cubic hafnium nitride in Fm-3m, cubic, solute Au atoms, rich limits from the elemental reference phases or the onset of spontaneous vacancy formation, neglecting secondary compound phases
functional: PBEsol on r2SCAN geometries
remark: the same calculation in r2SCAN missed its lab check
equilibrium activation energy of diffusion by Hf vacancies, from its most stable site (Hf-rich): 6.46 eV
equilibrium activation energy of diffusion by N vacancies, from its most stable site (Hf-rich): 3.37 eV
equilibrium activation energy of diffusion by Hf vacancies, from its most stable site (N-rich): 3.23 eV
equilibrium activation energy of diffusion by N vacancies, from its most stable site (N-rich): 7.72 eV